DFT results

## Rh5Te (P4/nmm)
PBE results
magnetic moment per atom: 0.00 Bohr magnetons per atom

## BaZn2As2 (P-3m1)
PBE results
magnetic moment per atom: 0.00 Bohr magnetons per atom

## CsCd2Sb2 (I4/mmm)
r2SCAN+rVV10 results
magnetic moment per atom: 0.00 Bohr magnetons per atom

## MgVO3 (P-1)
PBE results
magnetic moment per atom: 0.20 Bohr magnetons per atom

## NaB3O5 (P2_1)
PBE results
magnetic moment per atom: 0.00 Bohr magnetons per atom

## LiYSiSe4 (P2_1)
r²SCAN results
magnetic moment per atom: 0.00 Bohr magnetons per atom

## Hg3Te2Br2 (C2)
optB86b-vdW results
magnetic moment per atom: 0.00 Bohr magnetons per atom

## NbSiSe4I4 (P-1)
r2SCAN+rVV10 results
magnetic moment per atom: 0.00 Bohr magnetons per atom